Formula  Symmetry  Case  Method  Surface energy [J/m²]
orthorhombic Sc3Sb2Se  Immm  (010) slab  r²SCAN  0.54
CeZrIn6  P4/mmm  (111) surface  r2SCAN+rVV10  1.04
orthorhombic Sr3Rh2Sn7  Cmmm  (111) slab  r²SCAN  0.72
monoclinic Ta2Ni7  C2/m  (310) slab, no spin  r²SCAN  2.47
orthorhombic MnFeP2  Pmc2_1  (011) slab  r²SCAN  1.33
triclinic Ag4Cu4Al8OTe15  P1  (012) slab  r²SCAN  0.32
rhombohedral LiSmS2  R-3m  (10-17) slab  r²SCAN  0.48
BaLa2ZnO5  I4/mcm  (213) surface  r2SCAN+rVV10  1.25